First-principles data

According to r²SCAN, an In atom (bonded to 6 O; 3.43 Å from the defect) at interstitial H (charge -1; as H on metal; nearest metals Zn at 1.7 Å, Ga at 1.9 Å, In at 3.0 Å, In at 3.3 Å and Zn at 3.4 Å) in amorphous InGaZnO4 (remark: such values missed their lab check, which had only other elements; a learned potential made the glass; usually not the lowest form at this charge) has a quadrupole coupling C_Q of ¹¹⁵In of 184 MHz and a field-gradient asymmetry η of 0.76.